Relaxed structures from a DFT study of HCO adsorbed on Rh(211) precovered with 1.7 hfac per nm²

They can include metastable forms and reference structures, such as a clean host or a free molecule. Learned potentials proposed many of the starting structures, and made any amorphous part.

A slab (C16F18H4O7Rh120), relaxed in rev-vdW-DF2 with the first 60 atoms held:
165
Lattice="13.4753 0 0 -2.6951 13.2031 0 0 0 27.5" pbc="T T F"
Rh 6.738 0 6
Rh -0.27 1.32 6
Rh 6.199 2.641 6
Rh -0.808 3.961 6
Rh 5.66 5.281 6
Rh -1.347 6.601 6
Rh 5.121 7.922 6
Rh -1.887 9.242 6
Rh 4.582 10.562 6
Rh -2.426 11.883 6
Rh 2.156 0.44 6.778
Rh 8.624 1.76 6.778
Rh 1.617 3.081 6.778
Rh 8.085 4.401 6.778
Rh 1.078 5.721 6.778
Rh 7.546 7.042 6.778
Rh 0.539 8.362 6.778
Rh 7.007 9.682 6.778
Rh 0 11.002 6.778
Rh 6.468 12.323 6.778
Rh 11.05 0.88 7.556
Rh 4.043 2.2 7.556
Rh 10.511 3.521 7.556
Rh 3.504 4.841 7.556
Rh 9.972 6.161 7.556
Rh 2.965 7.482 7.556
Rh 9.433 8.802 7.556
Rh 2.426 10.122 7.556
Rh 8.894 11.443 7.556
Rh 1.887 12.763 7.556
Rh 0 0 8.334
Rh 6.468 1.32 8.334
Rh -0.539 2.641 8.334
Rh 5.929 3.961 8.334
Rh -1.078 5.281 8.334
Rh 5.39 6.601 8.334
Rh -1.617 7.922 8.334
Rh 4.851 9.242 8.334
Rh -2.156 10.562 8.334
Rh 4.312 11.883 8.334
Rh 8.894 0.44 9.112
Rh 1.887 1.76 9.112
Rh 8.355 3.081 9.112
Rh 1.347 4.401 9.112
Rh 7.816 5.721 9.112
Rh 0.808 7.042 9.112
Rh 7.277 8.362 9.112
Rh 0.27 9.682 9.112
Rh 6.738 11.002 9.112
Rh -0.269 12.323 9.112
Rh 4.312 0.88 9.89
Rh 10.78 2.2 9.89
Rh 3.773 3.521 9.89
Rh 10.241 4.841 9.89
Rh 3.234 6.161 9.89
Rh 9.702 7.482 9.89
Rh 2.695 8.802 9.89
Rh 9.163 10.122 9.89
Rh 2.156 11.443 9.89
Rh 8.624 12.763 9.89
Rh 5.101 7.917 10.647
Rh 11.564 9.235 10.644
Rh 11.03 11.883 10.645
Rh 13.187 1.322 10.655
Rh 6.181 2.639 10.652
Rh 12.639 3.957 10.662
Rh 5.635 5.274 10.657
Rh 12.11 6.593 10.653
Rh 4.563 10.559 10.651
Rh 4.018 13.201 10.655
Rh 2.143 0.435 11.393
Rh 8.601 1.759 11.4
Rh 1.592 3.081 11.406
Rh 8.062 4.402 11.426
Rh 1.061 5.713 11.395
Rh 7.519 7.03 11.419
Rh 0.513 8.358 11.401
Rh 6.993 9.675 11.387
Rh -0.03 10.997 11.404
Rh 6.444 12.322 11.395
Rh 11.054 0.886 12.217
Rh 4.045 2.201 12.181
Rh 9.971 6.15 12.195
Rh 2.968 7.483 12.185
Rh 9.441 8.808 12.22
Rh 2.428 10.123 12.207
Rh 8.896 11.445 12.176
Rh 1.889 12.732 12.205
Rh 10.514 3.509 12.253
Rh 3.509 4.843 12.253
Rh 0.017 0.011 13.007
Rh 6.447 1.31 13.024
Rh -0.532 2.65 13.032
Rh 5.932 3.958 13.016
Rh -1.065 5.278 13.03
Rh 5.389 6.611 13.006
Rh -1.606 7.923 13.013
Rh 4.867 9.24 13.008
Rh 11.311 10.568 13.003
Rh 4.319 11.876 13.026
Rh 8.845 0.437 13.689
Rh 1.86 1.76 13.692
Rh 8.325 3.042 13.689
Rh 1.351 4.417 13.708
Rh 0.777 7.032 13.682
Rh 7.292 8.389 13.69
Rh 0.229 9.696 13.69
Rh 6.705 10.989 13.678
Rh -0.289 12.319 13.696
Rh 7.789 5.733 13.755
Rh 9.714 7.485 14.442
Rh 4.237 0.897 14.495
Rh 10.732 2.17 14.48
Rh 3.744 3.512 14.472
Rh 10.18 4.825 14.518
Rh 3.191 6.182 14.493
Rh 2.639 8.789 14.461
Rh 9.125 10.135 14.467
Rh 2.139 11.449 14.459
Rh 8.585 12.736 14.457
O 7.287 5.589 15.809
C 4.205 1.619 16.269
O 3.617 6.903 16.323
C 3.422 8.217 16.337
O 9.643 10.821 16.28
C 9.42 12.128 16.309
C 10.372 5.845 16.43
O 10.008 7.114 16.38
O 3.982 2.832 16.469
C 9.428 4.727 16.535
F 5.793 8.444 16.507
C 2.041 8.708 16.524
O 1.944 11.136 16.522
F -1.691 12.435 16.454
C 8.029 12.59 16.506
F 13.251 1.03 16.645
O 10.543 1.799 16.55
C 8.001 4.951 16.61
F -0.804 6.477 16.574
F 4.633 10.292 16.635
H 1.359 7.895 16.803
H 7.37 11.761 16.794
C 4.625 8.97 16.931
C 10.602 12.908 16.907
C 10.316 0.664 17.035
F 12.199 4.38 16.998
C 1.601 10.008 16.962
H 4.397 0.955 17.143
H 9.792 3.87 17.11
C 11.741 5.648 17.106
F 7.062 2.97 17.48
F -0.679 9.61 17.459
C 7.232 4.289 17.779
F 8.164 0.254 17.935
F 6.031 4.841 17.957
C 0.483 10.012 18.033
C 9.424 0.618 18.295
F 4.598 8.863 18.284
F 10.599 12.763 18.256
F 11.649 5.939 18.425
F 0.301 11.234 18.552
F 9.366 1.809 18.906
F 7.927 4.37 18.932
F 0.767 9.155 19.038
F 7.184 12.908 19.177

A slab (C16F18H4O7Rh120), relaxed in rev-vdW-DF2 with the first 60 atoms held:
165
Lattice="13.4753 0 0 -2.6951 13.2031 0 0 0 27.5" pbc="T T F"
Rh 6.738 0 6
Rh -0.27 1.32 6
Rh 6.199 2.641 6
Rh -0.808 3.961 6
Rh 5.66 5.281 6
Rh -1.347 6.601 6
Rh 5.121 7.922 6
Rh -1.887 9.242 6
Rh 4.582 10.562 6
Rh -2.426 11.883 6
Rh 2.156 0.44 6.778
Rh 8.624 1.76 6.778
Rh 1.617 3.081 6.778
Rh 8.085 4.401 6.778
Rh 1.078 5.721 6.778
Rh 7.546 7.042 6.778
Rh 0.539 8.362 6.778
Rh 7.007 9.682 6.778
Rh 0 11.002 6.778
Rh 6.468 12.323 6.778
Rh 11.05 0.88 7.556
Rh 4.043 2.2 7.556
Rh 10.511 3.521 7.556
Rh 3.504 4.841 7.556
Rh 9.972 6.161 7.556
Rh 2.965 7.482 7.556
Rh 9.433 8.802 7.556
Rh 2.426 10.122 7.556
Rh 8.894 11.443 7.556
Rh 1.887 12.763 7.556
Rh 0 0 8.334
Rh 6.468 1.32 8.334
Rh -0.539 2.641 8.334
Rh 5.929 3.961 8.334
Rh -1.078 5.281 8.334
Rh 5.39 6.601 8.334
Rh -1.617 7.922 8.334
Rh 4.851 9.242 8.334
Rh -2.156 10.562 8.334
Rh 4.312 11.883 8.334
Rh 8.894 0.44 9.112
Rh 1.887 1.76 9.112
Rh 8.355 3.081 9.112
Rh 1.347 4.401 9.112
Rh 7.816 5.721 9.112
Rh 0.808 7.042 9.112
Rh 7.277 8.362 9.112
Rh 0.27 9.682 9.112
Rh 6.738 11.002 9.112
Rh -0.269 12.323 9.112
Rh 4.312 0.88 9.89
Rh 10.78 2.2 9.89
Rh 3.773 3.521 9.89
Rh 10.241 4.841 9.89
Rh 3.234 6.161 9.89
Rh 9.702 7.482 9.89
Rh 2.695 8.802 9.89
Rh 9.163 10.122 9.89
Rh 2.156 11.443 9.89
Rh 8.624 12.763 9.89
Rh 13.185 1.313 10.65
Rh 6.178 2.64 10.641
Rh 12.103 6.607 10.639
Rh 11.57 9.235 10.649
Rh 11.033 11.882 10.647
Rh 4.017 13.195 10.647
Rh 12.639 3.954 10.656
Rh 5.641 5.282 10.652
Rh 5.095 7.916 10.659
Rh 4.563 10.555 10.651
Rh 2.14 0.435 11.386
Rh 8.597 1.754 11.399
Rh 1.586 3.077 11.4
Rh 8.069 4.392 11.386
Rh 1.041 5.718 11.401
Rh 7.519 7.038 11.399
Rh 0.517 8.36 11.423
Rh 6.982 9.677 11.39
Rh -0.029 10.993 11.411
Rh 6.44 12.32 11.405
Rh 11.058 0.873 12.208
Rh 4.048 2.201 12.176
Rh 10.493 3.484 12.222
Rh 3.486 4.837 12.229
Rh 9.973 6.159 12.177
Rh 2.971 7.463 12.245
Rh 9.435 8.828 12.207
Rh 2.42 10.106 12.191
Rh 8.896 11.447 12.18
Rh 1.894 12.763 12.218
Rh 0.013 0.016 13.012
Rh 6.467 1.323 13
Rh 5.946 3.979 12.999
Rh 5.395 6.61 13.016
Rh -1.608 7.915 13.012
Rh 4.861 9.233 13.031
Rh 11.315 10.574 13.005
Rh 4.313 11.87 13.009
Rh -0.527 2.631 13.124
Rh 12.386 5.282 13.086
Rh 8.856 0.462 13.68
Rh 1.895 1.72 13.688
Rh 8.3 3.079 13.691
Rh 7.816 5.71 13.684
Rh 0.802 7.041 13.691
Rh 7.285 8.367 13.698
Rh 0.239 9.704 13.739
Rh 6.703 10.976 13.679
Rh -0.254 12.342 13.687
Rh 1.382 4.414 13.761
Rh 9.656 7.455 14.413
Rh 2.17 11.443 14.447
Rh 4.296 0.886 14.468
Rh 10.699 2.142 14.546
Rh 3.785 3.487 14.464
Rh 10.149 4.891 14.48
Rh 3.244 6.152 14.486
Rh 2.64 8.794 14.516
Rh 9.141 10.108 14.478
Rh 8.551 12.718 14.46
C -0.717 4.005 14.637
H 0.249 4.209 15.286
O 11.735 3.847 15.463
O -0.269 9.558 15.803
O 4.84 1.557 16.278
C 4.648 2.869 16.305
O 9.58 10.83 16.306
C 9.286 12.124 16.349
F 7.021 3.131 16.416
O 2.363 11.053 16.395
C 3.272 3.364 16.519
C 1.851 8.652 16.543
C 0.417 8.772 16.499
C 2.758 9.794 16.451
C 7.862 12.491 16.49
O 10.242 1.689 16.554
F 5.825 4.952 16.62
O 3.113 5.778 16.562
F 5.056 10.441 16.56
F -1.854 12.556 16.561
H 7.246 11.612 16.707
F 12.991 1.077 16.768
H 2.602 2.551 16.829
C 9.98 0.525 16.944
C 5.854 3.625 16.885
F -0.16 6.516 16.99
C 10.408 12.95 16.999
C 2.917 4.651 17.073
H 2.236 7.785 17.085
F 4.596 8.363 17.068
C 4.13 9.631 17.129
F 7.661 0.183 17.254
F 11.767 8.026 17.306
C -0.393 7.8 17.394
C 8.804 0.414 17.948
F 5.868 3.482 18.233
F 0.915 4.083 18.204
F 10.38 12.772 18.343
C 2.15 4.614 18.413
F 4.042 9.972 18.435
F 8.655 1.544 18.651
F -0.022 7.9 18.685
F 6.288 12.593 18.81
F 2.008 5.835 18.945
F 2.789 3.828 19.305

A slab (C16F18H4O7Rh120), relaxed in rev-vdW-DF2 with the first 60 atoms held:
165
Lattice="13.4753 0 0 -2.6951 13.2031 0 0 0 27.5" pbc="T T F"
Rh 6.738 0 6
Rh -0.27 1.32 6
Rh 6.199 2.641 6
Rh -0.808 3.961 6
Rh 5.66 5.281 6
Rh -1.347 6.601 6
Rh 5.121 7.922 6
Rh -1.887 9.242 6
Rh 4.582 10.562 6
Rh -2.426 11.883 6
Rh 2.156 0.44 6.778
Rh 8.624 1.76 6.778
Rh 1.617 3.081 6.778
Rh 8.085 4.401 6.778
Rh 1.078 5.721 6.778
Rh 7.546 7.042 6.778
Rh 0.539 8.362 6.778
Rh 7.007 9.682 6.778
Rh 0 11.002 6.778
Rh 6.468 12.323 6.778
Rh 11.05 0.88 7.556
Rh 4.043 2.2 7.556
Rh 10.511 3.521 7.556
Rh 3.504 4.841 7.556
Rh 9.972 6.161 7.556
Rh 2.965 7.482 7.556
Rh 9.433 8.802 7.556
Rh 2.426 10.122 7.556
Rh 8.894 11.443 7.556
Rh 1.887 12.763 7.556
Rh 0 0 8.334
Rh 6.468 1.32 8.334
Rh -0.539 2.641 8.334
Rh 5.929 3.961 8.334
Rh -1.078 5.281 8.334
Rh 5.39 6.601 8.334
Rh -1.617 7.922 8.334
Rh 4.851 9.242 8.334
Rh -2.156 10.562 8.334
Rh 4.312 11.883 8.334
Rh 8.894 0.44 9.112
Rh 1.887 1.76 9.112
Rh 8.355 3.081 9.112
Rh 1.347 4.401 9.112
Rh 7.816 5.721 9.112
Rh 0.808 7.042 9.112
Rh 7.277 8.362 9.112
Rh 0.27 9.682 9.112
Rh 6.738 11.002 9.112
Rh -0.269 12.323 9.112
Rh 4.312 0.88 9.89
Rh 10.78 2.2 9.89
Rh 3.773 3.521 9.89
Rh 10.241 4.841 9.89
Rh 3.234 6.161 9.89
Rh 9.702 7.482 9.89
Rh 2.695 8.802 9.89
Rh 9.163 10.122 9.89
Rh 2.156 11.443 9.89
Rh 8.624 12.763 9.89
Rh 13.19 1.319 10.648
Rh 6.18 2.634 10.648
Rh 5.105 7.918 10.65
Rh 11.57 9.232 10.65
Rh 4.563 10.557 10.645
Rh 11.025 11.878 10.645
Rh 12.648 3.959 10.652
Rh 5.632 5.276 10.654
Rh 12.101 6.595 10.664
Rh 4.018 13.201 10.654
Rh 2.134 0.433 11.406
Rh 8.605 1.758 11.393
Rh 1.603 3.083 11.399
Rh 8.059 4.395 11.402
Rh 1.055 5.716 11.404
Rh 7.517 7.039 11.427
Rh 0.518 8.357 11.397
Rh 6.991 9.668 11.418
Rh -0.033 10.993 11.404
Rh 6.447 12.312 11.395
Rh 11.056 0.879 12.176
Rh 4.044 2.203 12.179
Rh 10.519 3.526 12.215
Rh 9.973 6.145 12.25
Rh 2.962 7.489 12.187
Rh 9.435 8.789 12.195
Rh 2.419 10.126 12.193
Rh 8.909 11.446 12.22
Rh 1.892 12.734 12.2
Rh 3.506 4.847 12.252
Rh 0.016 0.004 13.014
Rh 6.47 1.312 13.03
Rh -0.522 2.654 13.008
Rh 5.916 3.951 13.013
Rh -1.072 5.274 13.033
Rh 5.385 6.6 13.013
Rh -1.599 7.923 13.03
Rh 4.86 9.254 12.99
Rh 11.319 10.558 13.007
Rh 4.319 11.881 13.014
Rh 8.859 0.422 13.68
Rh 1.863 1.764 13.696
Rh 8.309 3.073 13.687
Rh 1.354 4.421 13.706
Rh 7.785 5.679 13.687
Rh 0.781 7.039 13.696
Rh 0.253 9.681 13.694
Rh 6.756 11.024 13.689
Rh -0.286 12.314 13.699
Rh 7.25 8.364 13.763
Rh 10.741 2.166 14.45
Rh 9.164 10.12 14.445
Rh 4.253 0.904 14.484
Rh 3.747 3.519 14.471
Rh 10.19 4.802 14.484
Rh 3.194 6.191 14.5
Rh 9.645 7.458 14.511
Rh 2.708 8.833 14.486
Rh 2.105 11.439 14.456
Rh 8.595 12.772 14.462
O 6.775 8.157 15.835
H 4.912 8.905 16.135
C 4.388 1.654 16.242
C 3.87 9.232 16.216
O 11.843 0.269 16.261
C 11.588 1.569 16.299
O 4.166 2.866 16.446
O 3.472 6.858 16.37
C 9.827 8.475 16.421
O 9.429 9.733 16.385
O 2.823 11.415 16.413
F 0.467 1.906 16.497
C 10.183 1.981 16.503
O 9.958 4.392 16.548
C 8.92 7.327 16.531
C 2.977 8.09 16.466
F -1.363 9.12 16.498
F 12.692 3.695 16.614
C 7.501 7.543 16.647
C 3.734 10.598 16.686
H 9.554 1.127 16.779
C 12.746 2.378 16.909
C 9.705 3.242 16.992
F 11.653 7.023 16.959
H 4.694 1.01 17.098
H 9.312 6.483 17.107
C 11.207 8.296 17.066
F 6.088 10.85 17.053
F 0.892 7.241 17.215
C 1.831 8.171 17.474
F 1.24 9.386 17.491
F 7.434 2.939 17.597
F 6.344 5.711 17.592
C 4.874 11.146 17.582
F 4.797 12.482 17.717
C 6.771 6.961 17.883
C 8.666 3.166 18.133
F 5.709 7.711 18.218
F 12.708 2.263 18.26
F 11.148 8.599 18.384
F 2.31 7.937 18.721
F 8.622 4.307 18.834
F 4.808 10.587 18.809
F 7.593 6.899 18.948
F 8.934 2.153 18.982

A slab (C15F18H3O6Rh120), relaxed in rev-vdW-DF2 with the first 60 atoms held:
162
Lattice="13.4753 0 0 -2.6951 13.2031 0 0 0 27.5" pbc="T T F"
Rh 6.738 0 6
Rh -0.27 1.32 6
Rh 6.199 2.641 6
Rh -0.808 3.961 6
Rh 5.66 5.281 6
Rh -1.347 6.601 6
Rh 5.121 7.922 6
Rh -1.887 9.242 6
Rh 4.582 10.562 6
Rh -2.426 11.883 6
Rh 2.156 0.44 6.778
Rh 8.624 1.76 6.778
Rh 1.617 3.081 6.778
Rh 8.085 4.401 6.778
Rh 1.078 5.721 6.778
Rh 7.546 7.042 6.778
Rh 0.539 8.362 6.778
Rh 7.007 9.682 6.778
Rh 0 11.002 6.778
Rh 6.468 12.323 6.778
Rh 11.05 0.88 7.556
Rh 4.043 2.2 7.556
Rh 10.511 3.521 7.556
Rh 3.504 4.841 7.556
Rh 9.972 6.161 7.556
Rh 2.965 7.482 7.556
Rh 9.433 8.802 7.556
Rh 2.426 10.122 7.556
Rh 8.894 11.443 7.556
Rh 1.887 12.763 7.556
Rh 0 0 8.334
Rh 6.468 1.32 8.334
Rh -0.539 2.641 8.334
Rh 5.929 3.961 8.334
Rh -1.078 5.281 8.334
Rh 5.39 6.601 8.334
Rh -1.617 7.922 8.334
Rh 4.851 9.242 8.334
Rh -2.156 10.562 8.334
Rh 4.312 11.883 8.334
Rh 8.894 0.44 9.112
Rh 1.887 1.76 9.112
Rh 8.355 3.081 9.112
Rh 1.347 4.401 9.112
Rh 7.816 5.721 9.112
Rh 0.808 7.042 9.112
Rh 7.277 8.362 9.112
Rh 0.27 9.682 9.112
Rh 6.738 11.002 9.112
Rh -0.269 12.323 9.112
Rh 4.312 0.88 9.89
Rh 10.78 2.2 9.89
Rh 3.773 3.521 9.89
Rh 10.241 4.841 9.89
Rh 3.234 6.161 9.89
Rh 9.702 7.482 9.89
Rh 2.695 8.802 9.89
Rh 9.163 10.122 9.89
Rh 2.156 11.443 9.89
Rh 8.624 12.763 9.89
Rh 6.18 2.639 10.649
Rh 5.104 7.919 10.646
Rh 11.563 9.235 10.646
Rh 11.029 11.882 10.646
Rh 13.185 1.321 10.654
Rh 12.638 3.956 10.663
Rh 5.641 5.274 10.653
Rh 12.107 6.593 10.653
Rh 4.564 10.56 10.652
Rh 4.017 13.2 10.653
Rh 2.138 0.434 11.387
Rh 8.597 1.757 11.401
Rh 1.59 3.082 11.398
Rh 8.062 4.402 11.424
Rh 1.053 5.717 11.392
Rh 7.52 7.032 11.415
Rh 0.51 8.356 11.401
Rh 6.994 9.676 11.387
Rh -0.03 10.993 11.4
Rh 6.444 12.322 11.395
Rh 11.053 0.883 12.218
Rh 4.043 2.199 12.183
Rh 3.504 4.867 12.212
Rh 9.97 6.146 12.196
Rh 2.965 7.49 12.178
Rh 9.44 8.804 12.22
Rh 2.43 10.116 12.206
Rh 8.897 11.444 12.178
Rh 1.888 12.731 12.214
Rh 10.514 3.505 12.251
Rh 0.015 0.011 13.006
Rh 6.452 1.314 13.023
Rh -0.526 2.646 13.033
Rh 5.929 3.962 13.022
Rh -1.069 5.275 13.032
Rh 5.386 6.611 13.005
Rh -1.606 7.921 13.014
Rh 4.867 9.241 13.011
Rh 11.314 10.57 13.005
Rh 4.322 11.875 13.028
Rh 8.848 0.434 13.691
Rh 1.875 1.761 13.688
Rh 8.321 3.041 13.688
Rh 1.358 4.411 13.703
Rh 7.788 5.736 13.745
Rh 0.779 7.024 13.683
Rh 7.29 8.389 13.689
Rh 0.23 9.693 13.689
Rh 6.707 10.992 13.679
Rh -0.284 12.328 13.691
Rh 4.253 0.887 14.418
Rh 3.735 3.49 14.422
Rh 9.711 7.483 14.444
Rh 10.736 2.167 14.477
Rh 10.176 4.822 14.517
Rh 3.202 6.16 14.489
Rh 2.64 8.776 14.458
Rh 9.123 10.134 14.465
Rh 2.129 11.446 14.464
Rh 8.59 12.736 14.464
O 7.278 5.583 15.803
O 3.611 6.879 16.321
C 3.411 8.194 16.336
O 9.626 10.798 16.288
C 9.433 12.11 16.313
C 10.312 5.85 16.446
O 9.912 7.108 16.391
F -1.67 12.377 16.403
C 9.409 4.706 16.548
C 7.973 4.834 16.528
F 5.779 8.44 16.502
C 2.026 8.676 16.515
O 1.905 11.102 16.51
C 8.058 12.613 16.513
F -0.172 0.99 16.64
O 10.604 1.82 16.555
F -0.88 6.541 16.579
F 4.603 10.275 16.648
H 1.348 7.859 16.786
H 7.376 11.807 16.814
C 4.608 8.951 16.934
C 10.642 12.863 16.89
F 12.178 4.436 17.017
C 1.575 9.972 16.953
C 10.415 0.699 17.076
F 7.362 2.616 17.108
H 9.795 3.846 17.1
C 11.687 5.693 17.119
F 5.863 4.171 17.439
F -0.71 9.593 17.433
C 7.175 3.913 17.484
C 0.455 9.969 18.023
F 10.67 12.706 18.236
F 8.452 0.153 18.289
F 4.585 8.833 18.285
C 9.695 0.672 18.444
F 11.592 5.988 18.436
F 0.287 11.177 18.569
F 7.6 4.044 18.757
F 9.587 1.897 18.976
F 0.725 9.082 19.007
F 7.67 13.088 19.312
